Simulation summary

- MoNbS₅Se₃Sn₂ in Cm, monoclinic: r2SCAN+rVV10 (remark: doubtful: the cell and its end members may not have kept one structure) formation energy referenced to the Cm phases of Nb₂Sn₂S₅Se₃ and Mo₂Sn₂S₅Se₃ -3.306 meV per atom